low-density non-crystalline InGaZnO4 (mass density 5.24 g/cm³), Ga atom (bonded to 5 O; to 4 O without the defect; 3.78 Å from the defect) at an O vacancy (charge 0; the missing O was bonded to 2 In and 1 Zn; nearest metals In at 1.6 Å, In at 1.7 Å, Zn at 2.2 Å, Ga at 3.2 Å and Zn at 3.3 Å) | r2SCAN (remark: not checked against measurements; a learned potential made the glass; with the core hole its sign may differ) | initial-state Ga 1s core-level binding energy shift relative to the Ga average in the defect-free film: -0.05 eV | defect-induced initial-state shift in the Ga 1s binding energy of the same atom: -0.06 eV